Calculated properties

- Ti4HfSe10 (P-3m1, No. 164), +1.5% uniaxial strain along [1-100]: DFT-LDA DOS within ~0.4 eV of EF 0.310 states/eV per atom
- ScYSi (I4/mmm, No. 139): DFT (PBE) single-crystal elastic constant C33 178.9 GPa, single-crystal elastic constant C44 45.17 GPa
- CoNiB2 (I-4m2, No. 119): DFT-LDA ΔEf -0.44 eV/atom
- GaInSe2, 2D slab, +3.2% uniaxial strain along a shortest lattice vector, other dimensions held: DFT (PBEsol) E(ε) − E(0) 5.940 meV atom⁻¹, σ2D (uniaxial, tensile positive) 1.841 N/m